Computed values

tetragonal MgPtIn(100) (I4mm, no. 107) (8.7 Å film) was studied in MACE-MPA-0 (machine-learned potential), where its surface energy σ equals 1.02 J/m2.